Calculated properties

DFT-PBEsol gives rubidium thallium indium bromide (RbTl2InBr4) (space group P2/m, monoclinic) an a of 8.088 angstrom, a lattice parameter b of 4.677 angstrom and a c of 8.098 angstrom. DFT-r2SCAN predicts that Ag2CdGeS4 (space group I-42m) has an a of 5.610 angstrom and a c of 11.70 angstrom.